First-principles data

crystal  symmetry  case  method  remark  result
the reaction TiCp2* → Ti(Cp)* + (Cp)* on Al-terminated Al3Ti(110)  -  -  harmonic transition-state theory on r2SCAN+rVV10//rev-vdW-DF2  the same calculation in rev-vdW-DF2 missed its lab check on barriers; a bond is so stretched that an adsorbate may be little more than its pieces  log10 of the forward rate constant in s⁻¹ (200 °C) 12.1; log10 of the forward rate constant in s⁻¹ (300 °C) 12.2; log10 of the forward rate constant in s⁻¹ (400 °C) 12.3
triniobium aluminide (Nb₃Al)  Pm3̄n, #223  point defect Clᵢ  RPBE + defect scattering theory  not checked against measurements; the lattice has imaginary phonons in one or more functionals; may not be converged with the cell's size; a host atom left its site as it relaxed; may depend on the cell's size; another form has nearly the same energy  residual resistivity in the dilute limit 58.0 μΩ cm per at.%